DFT results

Compound, Symmetry, Case, Method, Formation energy [eV/atom]
orthorhombic C2 Cu1 N2 Tl1, Immm, -, r²SCAN, 0.31
orthorhombic N4 Sr4 Zr1, Cmcm, no spin, GGA-PBE, -0.75
orthorhombic K2 Ni3 S4, Fddd, -, r²SCAN+rVV10, -0.86
cubic Ca2 Li1 Zn1, Fm-3m, -, r²SCAN, -0.11